First-principles data

Formula  Space group  Case  Method  Result  experiment
rhombohedral BZO  #148  -  DD-RSH-CAM  calculated direct band gap 7.150 eV  BaZrO3 (cubic perovskite, Pm-3m): smallest direct gap = 5.3 eV (Gamma-Gamma)
monoclinic Ti₃Ni₃PtBi₄  #8  -  BEEF-vdW  calculated band gap E_g 0.26 eV  -
monoclinic Mo₂As₃  #12  -1% uniaxial strain along [001]  PBEsol+DMFT  largest paramagnetic-state d-shell local moment at long times 0.120 μB; max. instantaneous d moment 1.759 μB; effective mass enhancement 1.099  -
tetragonal TiVGe  #139  +4.5% shear strain between [100] and [001]  MACE-MPA-0 (machine-learned potential)  energy relative to the unstrained structure 7.292 meV/atom; σ_shear 3.340 GPa  -